Computed values

Q: What does AM05 give for CaMg2Hf9N3 [P-3m1] (remark: doubtful: it includes the strain energy of another functional's geometry)?
A: The E_mix (ref. MgHf3N and CaHf3N, both Pm-3m) is 18.86 meV atom⁻¹.

Q: What does SOGGA give for Ag substituting for Cu in Hf2CuAs4 [P-4m2] (1 in 4)?
A: The DOS near EF (about ±0.4 eV) is 0.233 states/eV per atom.

Task: estimate the hybrid DFT (HSE06) result for a neutral Ca interstitial in Ca4RhAg3 [R-3m] (32-atom cell).
Answer: DOS near EF (about ±0.4 eV) 0.420 states/eV per atom

Q: What does hybrid DFT (HSE06) give for an In atom occupying a Ga lattice site in LaRh2GaGe [I4mm] (1-in-5 replacement)?
A: The DOS near EF (about ±0.4 eV) is 0.384 states/eV per atom.